Calculated properties

Task: estimate the MACE-MPA-0 (machine-learned potential) result for rhombohedral Sc2InGaO6 [R3].
Answer: E_f -2.7 eV/atom

Q: What does PBE give for cubic TiNiAl2 [Fm-3m]?
A: The E_f is -0.3 eV/atom.

Q: What does PBE give for cubic NiGaAs [F-43m]?
A: The E_f is -0.3 eV/atom.

Q: What does LAK give for CdMg3O4 [P-4m2]?
A: The E_f is -2.5 eV/atom.

Task: estimate the PBE+U result for orthorhombic GdPrIn [Pnma].
Answer: E_f -0.3 eV/atom

Q: What does PBE give for orthorhombic TmCo2Ga3 [Cmcm]?
A: The E_f is -0.4 eV/atom.

Q: What does PET-MAD-S 1.6 (machine-learned potential) give for orthorhombic ZnSiN2 [Ima2]?
A: The E_f is -0.6 eV/atom.

Task: estimate the SevenNet-0+D3(BJ) (machine-learned potential) result for triclinic ordered Cd0.25Zn0.75O [P1] (P1-ordered, unlike-pair fraction 42%).
Answer: E_f -1.3 eV/atom

Q: What does r2SCAN+rVV10 give for a freestanding sheet of Sn3BiSb5Te12 (remark: doubtful: it includes the strain energy of another functional's geometry)?
A: The E_f is -0.1 eV/atom.

Task: estimate the PET-OMat-S (machine-learned potential) result for tetragonal HfNb3 [P4/mmm].
Answer: E_f 0.0 eV/atom

Task: estimate the PBE result for cubic Cr20Mn3P6 [Fm-3m].
Answer: E_f -0.1 eV/atom

Q: What does PBE give for trigonal Co2PtSi6 [P-3m1] (remark: doubtful: it includes the strain energy of another functional's geometry)?
A: The E_f is -0.4 eV/atom.